First-principles data

crystal	system	functional	remark	core-level Ru 3d5/2 binding energy (from the Fermi level, calibrated to one measured line) [eV]	core-level Ru 3d5/2 binding-energy shift (relative to the substrate's own line) [eV]
Ru(0001), with a quarter layer of O in hcp hollows (2×2)	surface Ru atom (bonded to O and 9 Ru, and to O of the adsorbate; 0.9 Å below the adsorbate-free surface's top heavy atom) beside intact adsorbed Hf(MeCp)2Me(OMe), coverage 0.57 per nm²	RPBE ΔSCF on r2SCAN+rVV10 geometries	its lab check passed, but had no case like this; at best metastable, as a reacted form is lower	280.18	0.19